First-principles data

formula	space group	case	theory	result
tetragonal NbNi₉Ga₂	P4/mmm, No. 123	biaxial ε∥ = +1%, (001) plane	DFT-PBEsol	strain-induced change in total energy 1.465 meV per atom; mean in-plane normal stress in the tension-positive convention 2.354 GPa
NiAl2	P-3m1	+1.5% biaxial strain in the (0001) plane	SevenNet-0 (machine-learned potential)	softest optical mode frequency at q = 0 (negative if unstable) 174.5 cm-1
tetragonal ZrNbCN	P4/mmm, No. 123	-	DFT-PBE	electronic density of states near the Fermi level (within about 0.2 eV) 0.369 states/eV per atom; mean magnitude of the group velocity on the Fermi surface 7.804 10⁵ m/s
rhombohedral Sr₃Eu₂Ga₉	R3̄m, No. 166	-	PBE+U	unit-cell edge length a 5.777 angstrom; unit-cell edge length c 35.12 angstrom